* tetragonal B3 In1 N2 Sb2 (P-4m2, tetragonal): r²SCAN mass density 6.111 g/cm^3, average distance from each atom to its closest neighbor 2.030 Å, a 3.422 Å, lattice parameter c 9.718 Å, avg. NN distance at the N site (2 neighbors) 1.877 Å
* cubic In1 Mn1 Pt1 Rh1 (F-43m, cubic): r²SCAN mass density 12.31 g/cm^3, average distance from each atom to its closest neighbor 2.737 Å, a 6.320 Å, avg. NN distance at the In site (8 neighbors) 2.737 Å